Computed values

Crystal; Symmetry; System; Functional; Remark; E_f [eV]
Si2CGe; Cm; neutral Ge-on-Si antisite defect (site 8 of 8), 48-atom supercell, elemental reference states; DFT-r2SCAN; -; 0.3
PdAu; C2/m; neutral Au vacancy, 36-atom cell, Pd-rich; DFT-PBEsol; -; 1.3
Sn4ZnRh2; R-3m; neutral Sn-on-Zn antisite defect, 28-atom supercell, elemental reference states; optPBE-vdW; doubtful: it includes the strain energy of another functional's geometry; 0.5
Y2RhSi2; C2/m; neutral Y-on-Rh antisite, 30-atom cell, from the pure elements; DFT-HSE06; doubtful: it includes the strain energy of another functional's geometry; 3.2
Na2PbMnCl6; R3; neutral Cl interstitial, 30-atom cell, from the pure elements; r²SCAN+rVV10; -; 0.3
SiGe; Pmm2; neutral Si vacancy (site 4 of 5), 64-atom cell, Ge-rich; PET-OMAD-S (machine-learned potential); doubtful: a label or description may not fit the structure that was computed; 2.6
AlAgY; P-6m2; neutral Y vacancy (site 1 of 2), 36-atom supercell, elemental reference states; DFT-HSE06; doubtful: it includes the strain energy of another functional's geometry; 3.2
InCoRhTi; I-4m2; neutral Rh-on-Ti antisite defect, 32-atom supercell, elemental reference states; DFT-PBEsol; -; 2.0
Zn3Rb2O4; C2/c; neutral O vacancy (site 1 of 2), 36-atom supercell, elemental reference states; DFT-HSE06; doubtful: it includes the strain energy of another functional's geometry; 4.1
Ga3BN2As2; Cm; neutral Ga vacancy (site 3 of 3), 32-atom supercell, elemental reference states; r²SCAN+D3(BJ); -; 1.1
Ru7Zr4Ge6; Im-3m; neutral Zr vacancy, 34-atom supercell, elemental reference states; r²SCAN+D3(BJ)-ATM; doubtful: it includes the strain energy of another functional's geometry; 4.8
Mg3RhPt2; P-3m1; neutral Pt-on-Mg antisite (next to 7 Pt and 1 Rh), 48-atom cell, from the pure elements; PET-OMAD-S (machine-learned potential); -; 1.5
I; Cmcm; neutral vacancy (site 2 of 2), 32-atom supercell, elemental reference states; DFT (LDA); doubtful: it includes the strain energy of another functional's geometry; 1.0
NbCoGe; F-43m; neutral Co interstitial, 48-atom cell, from the pure elements; mBEEF; doubtful: it includes the strain energy of another functional's geometry; 0.9
Al2CuCoIr2Ti2; P-4m2; neutral Co-on-Ir antisite defect (site 1 of 2), 32-atom supercell, elemental reference states; DFT-r2SCAN; -; 1.2
PbGeP2O8; C2/c; neutral P-on-Ge antisite, 48-atom cell, from the pure elements; MACE-MPA-0 (machine-learned potential); -; 1.0